First-principles data

- calcium molybdenum oxide (I4₁/a, No. 88), at 16 gigapascals: TASK (remark: doubtful) hole effective mass (harmonic mean over directions) 2.216 m_e
- Bi₂NiRuTi₂ (I4̄2d, No. 122): r²SCAN hole effective mass (harmonic mean over directions) 0.654 m_e
- Cu₂K₄AsSb (Amm2, No. 38), -3% [100] uniaxial strain: PBEsol hole effective mass (harmonic mean over directions) 1.664 m_e
- SnMg₄SiO₈ (P3m1, No. 156), -1% [11̄00] uniaxial strain: PBEsol hole effective mass (harmonic mean over directions) 3.458 m_e, strain energy E_s 0.401 meV per atom, σ (uniaxial, tension positive) -1.068 GPa
- Al₅InN₆ (P3m1, No. 156), -3% (0001) biaxial strain: PBEsol hole effective mass (harmonic mean over directions) 0.740 m_e, strain energy E_s 27.14 meV per atom, average in-plane normal stress (+ tensile, − compressive) -13.38 GPa
- C₄H₆N₂Te₃ (P2₁/c, No. 14): LDA hole effective mass (harmonic mean over directions) 1.496 m_e
- KTaO3 (Pm-3m), -1% biaxial strain in the (110) plane: GLLB-SC (remark: doubtful) hole effective mass (harmonic mean over directions) 1.652 m_e
- B-ditantalum pentoxide (C2/c, No. 15): PBEsol hole effective mass (harmonic mean over directions) 3.868 m_e
- In2GaAlP4 (R3m), +1.6% biaxial strain in the (0001) plane, other dimensions held: PBEsol hole effective mass (harmonic mean over directions) 0.185 m_e, strain energy E_s 6.129 meV per atom, average in-plane normal stress (+ tensile, − compressive) 2.668 GPa
- NiPbC₂O₆ (R3̄m, No. 166), at 2.5 gigapascals: LAK hole effective mass (harmonic mean over directions) 3.244 m_e, highest spin moment of any atom 1.754 Bohr magnetons
- As2Se3 (C2/m), at 1.5 GPa: rev-vdW-DF2 hole effective mass (harmonic mean over directions) 0.204 m_e
- ZnSiPSb (Cc, No. 9), using the ZnSiPAs cell parameters: TASK hole effective mass (harmonic mean over directions) 0.207 m_e